First-principles data

Calculations on monoclinic C5H4O3 [P21/c, monoclinic] (at 8 GPa) with HSE06+D3 yield an electron effective mass m* of 2.03 m_0.
Calculations on RbNaRhF6 [P312] with SevenNet-0 (machine-learned potential) yield a Voigt–Reuss–Hill shear modulus of 7.92 GPa, a Young's modulus (Voigt–Reuss–Hill average) of 20.96 GPa, a C11 of 34.48 GPa, a C12 of 19.53 GPa, a C13 of 12.13 GPa and a C33 of 25.93 GPa.
With vdW-DF-C09, we obtain for 2H-WTe2 [P63/mmc] an atomic volume of 24.8 Å^3/atom.
With DFT-r2SCAN, we obtain for cubic double perovskite strontium chromium rhenium oxide (remark: doubtful) a density of electronic states g(E) within roughly 0.2 eV on either side of the Fermi level of 0.263 states/eV per atom, a spin polarisation near the Fermi level of -100 % and a max. atomic spin moment m_s of 2.575 μ_B.
With DFT-PBEsol, we obtain for trigonal Cd4S2SeTe [P3m1, trigonal] (-2% uniaxial strain along [0001]) a ⟨ε_⊥⟩ of 0.674 %.
With DFT (LDA), we obtain for cubic Ni2CoGe [F-43m, cubic] an atomic volume of 10.6 Å^3/atom.
With DFT-HSE06, we obtain for tetragonal Mn5Ga2Si [I4/mmm, tetragonal] a ΔE_f of 0.00 eV/atom.
With PBE0, we obtain for Cu2ZnGeTe4 [Fmm2] a theoretical band gap of 0.99 eV.
Calculations on tetragonal Fe2Ru9Pd [P4/mmm, tetragonal] with PET-OMat-S (machine-learned potential) yield a min. optical phonon freq. at Γ (imag. as negative) of 98.00 cm-1.
Calculations on TiCl2 [Fmm2] with DFT (LDA) yield an atomic volume of 18.1 Å^3/atom.
With DFT (LDA), we obtain for tetragonal CuPN2 [I-42d, tetragonal] a theoretical E_g (direct) of 2.095 eV.
Calculations on tetragonal MnNi14Sn [P4/mmm, tetragonal] with BEEF-vdW (remark: doubtful: it includes the strain energy of another functional's geometry) yield a ΔE_f of -0.03 eV/atom.
Calculations on tetragonal Be4HgTe5 [I-4m2, tetragonal] with DFT-PBEsol yield a bulk modulus K of 56 GPa.
With rMGGAC, we obtain for tetragonal ordered Mg0.5Cd0.5Ag [P4/mmm, tetragonal] a density of electronic states g(E) within roughly 0.2 eV on either side of the Fermi level of 0.269 states/eV per atom.
With DFT-PBEsol, we obtain for LuSiO [R-3m] a polycrystalline shear wave velocity of 3.079 km s⁻¹ and a Debye temperature (elastic) of 403.9 K.
With r2SCAN+rVV10, we obtain for cubic trinickel silicide (Ni3Si) [Fm-3m, cubic] (on the lattice of Fe3Si) a density of electronic states g(E) within roughly 0.2 eV on either side of the Fermi level of 0.687 states/eV per atom, a Fermi-surface average of v_F of 4.478 10⁵ m/s and a max. atomic spin moment m_s of 0.000 μ_B.